{"compound": "the reaction SiBrCl3* → SiBrCl2* + Cl* on Si-terminated HfSi(210) (axes b < c < a)", "method": "rev-vdW-DF2", "transition-state Si–Cl bond length for the bond being broken [Å]": 2.15, "rigid-slab imaginary frequency at the first-order saddle point, given as a positive number [cm⁻¹]": 72, "transition-state net Bader charge of the adsorbate [e]": -0.39, "ΔZPE‡ (forward) [eV]": -0.02}
{"compound": "dissociation of adsorbed cyclo[CH(SiCl3)CHCHCHCH] into adsorbed cyclo[CH(SiCl2)CHCHCHCH] and adsorbed Cl on the Si/Ti-terminated C54-TiSi2(131) slab (axis convention a < b < c)", "method": "rev-vdW-DF2", "transition-state Si–Cl bond length for the bond being broken [Å]": 2.24, "rigid-slab imaginary frequency at the first-order saddle point, given as a positive number [cm⁻¹]": 132, "transition-state net Bader charge of the adsorbate [e]": -1.52, "ΔZPE‡ (forward) [eV]": -0.01}